First-principles data

Al4ScYN6 [No. 8] by SevenNet-0 (machine-learned potential) => formation energy per atom -1.49 eV atom⁻¹
Sn3S2Se4 [C2/m] by PBE+D3(BJ) => directional harmonic mean hole mass ⟨1/m_h*⟩⁻¹ 0.607 m_e
(010)-oriented In3NPAs surface [No. 8], 6.1 Å thick film by r2SCAN meta-GGA => mean distance to the closest neighbouring atom 2.280 Å, vertical distance between the film's topmost and bottommost nuclei 4.804 Å, minimum nearest-neighbour distance 2.074 Å
rock-salt RbCl [Fm-3m] by r2SCAN meta-GGA => cell parameter a 6.615 Å, ρ_calc 2.775 g/cm³, mean distance to the closest neighbouring atom 3.307 Å, minimum nearest-neighbour distance 3.307 Å; vs observed: a = 6.51 Å (fcc, 0 K, extrapolated from room temperature to static limit, zero-point motion removed), density = 2.76 g/cm³ (cubic, 298 K)
(100)-oriented NiFe5 surface [No. 65], 8.1 Å thick film by DFT (PBE) => work function 4.73 eV
CrMn3O8 [R-3m], sheet, 2 layers by PBE+D3(BJ) => work function 7.17 eV
HgZn3Na4As4 [No. 121] by PET-OMat-S (machine-learned potential) => bulk modulus B_0 36 GPa
SnSi2Ge3 [Cm] by PBE0 => calculated band-gap energy 1.40 eV
Al3GaInAs5 [No. 8] by DFT (PBEsol) => directional harmonic mean hole mass ⟨1/m_h*⟩⁻¹ 0.346 m_e, G_VRH 37.01 GPa, isotropic Young's modulus in the Voigt–Reuss–Hill (VRH) scheme 93.98 GPa, ω_max(Γ) of the simulation cell 358.6 cm⁻¹, ΔH_mix relative to Ga2Al3As5 (Imm2) and In2Al3As5 (Imm2) 1.832 meV per atom, VRH Poisson's ratio 0.270
(100)-oriented ZrO2 surface [No. 137], 9.0 Å thick film by DFT (PBE) => electron affinity (EA) 2.19 eV; vs observed: ZrO2 (phase not stated): electron affinity = 2.07 eV
Fe2Lu [No. 227], Zn(Fe), site fraction 1/16 by DFT (PBEsol) => DOS near E_F (about ±0.4 eV) 0.951 states/eV per atom, spin polarization near the Fermi level -13.01 %, maximum site-projected spin moment 1.749 μ_B
BiSbTe2 [No. 156], neutral V(Te) (site 1 of 6), vs. pure elements, 36 atoms/cell by PBE+D3(BJ) (remark: doubtful) => formation energy 1.93 eV
ordered SnS1.5Se0.5 [No. 44], P(S) (site 3 of 3), site fraction 1/12 by DFT-LDA => calculated occupied-unoccupied gap 0.000 eV
MoSTe [No. 164], Se(Te), site fraction 1/8 by PW91 (remark: doubtful: it includes the strain energy of another functional's geometry) => substitution energy -0.92 eV
Al6As2PSb3 [No. 8] by SCAN (remark: doubtful: it includes the strain energy of another functional's geometry) => formation energy per atom -0.38 eV atom⁻¹
hcp Y [P63/mmc], (10-11) surface, 5.4 Å film by DFT (PBEsol) => DOS near E_F (about ±0.2 eV) 2.340 states/eV per atom